## amorphous Ga-Zn oxide (Ga:Zn = 5:1), Ga atom (bonded to 4 O; 3.48 Å from the defect) at an O vacancy holding one H (charge -1; as H on metal; the missing O was bonded to 3 Ga; nearest metals Ga at 1.6 Å, Ga at 1.7 Å, Ga at 2.2 Å, Ga at 3.2 Å and Ga at 3.3 Å)
r2SCAN meta-GGA results
remark: such values missed their lab check; a learned potential made the glass; metals trap two of the electrons
C_Q (e²qQ/h) of ⁷¹Ga: 18.5 MHz
quadrupolar asymmetry: 0.44